The (010) surface of TbTaO4 [C2/c] (10.9 Å film) was studied in HSE12, where its largest spin moment on one atom equals 5.918 μB.

Within HSE06 hybrid DFT, In₄AlPAs₄(100) [No. 119] (t_film = 6.3 Å) is found to have an electron affinity of 4.46 eV.

Within HSE03, BaCoSi [P4/nmm] is found to have a computed band gap of 0.00 eV.

LaPdAuIn(112̄0) [No. 160] (t_film = 9.4 Å) was studied in r2SCAN meta-GGA, where its surface energy equals 0.99 J/m².

Within HSE06 hybrid DFT, the (001) surface of La2In [Pnma] (14.6 Å film) is found to have a density of states within about 0.2 eV of the Fermi level of 0.880 states/eV per atom.

Within DD-PBE0, tetragonal rutile tin dioxide is found to have a computed widest gap near the Fermi level of 3.610 eV and a computed gap between filled and empty levels of 3.610 eV. As measured, it has a band gap of 3.5 eV (rutile).

Cl substituting for C (site 3 of 4) in HfTa5C6 [P4/mmm] (1 in 24) was studied in HSE06 hybrid DFT, where its density of states within about 0.4 eV of the Fermi level equals 0.239 states/eV per atom.

The (001) surface of Sc2CrC2 [C2/m] (22.0 Å film) was studied in HSE03, where its density of states within about 0.2 eV of the Fermi level equals 0.481 states/eV per atom.